{"compound": "orthorhombic GeSSeSi₂Te₄", "space_group": "No. 24", "method": "r2SCAN+rVV10", "calculated band-gap energy [eV]": 1.26}